Calculated properties

## O interstitial near the amorphous ZrO2/amorphous Al2O3 interface, a-Al2O3 side, 5.5 Å from interface 1, nearest neighbors 2 Al and 1 O (q = 0), 4 Al (q = -2)
r2SCAN results
remark: one site in one model; a metastable level in HSE06; includes a wider rearrangement of the stack; not converged with the cell's size; the same calculation in HSE06 missed its lab check
Et − Ev (0/-1), a-ZrO2: 0.86 eV